{"formula": "HfWN2", "sg": "P-6m2", "xc": "GGA-PBE", "density [g/cm³]": 14.59, "mean distance to the nearest neighbour [Å]": 2.211, "lattice constant a [Å]": 2.948, "lattice constant c [Å]": 5.906, "mean distance from the W site to its 6 nearest neighbours [Å]": 2.166}